Calculated properties

a shorted capacitor of polar (Pca21) Hf0.5Zr0.5O2 (001) between Ti-ended TiN(111) electrodes, 8 cation planes thick, ordered alloy, rock-salt TiN strained to fit the film, abrupt single-domain model, polarization counted from cubic fluorite, with La in place of all the outermost cations and 1/2 O removed for each outermost cation at its top interface, polarized away from the top interface, at the interface that the polarization points away from; r2SCAN+rVV10 (remark: not checked against measurements; the film became distorted at an interface; the film reconstructed here); interfacial O–Ti contact density (O in the film, Ti in the electrode): 15.1 per nm²; shortest O(film)–Ti(electrode) distance: 2.07 Å; ⟨d⟩ of O(film)–Ti(electrode) contacts: 2.12 Å; interfacial La–Ti contact density (La in the film, Ti in the electrode): 29.0 per nm²; shortest La(film)–Ti(electrode) distance: 3.12 Å; ⟨d⟩ of La(film)–Ti(electrode) contacts: 3.81 Å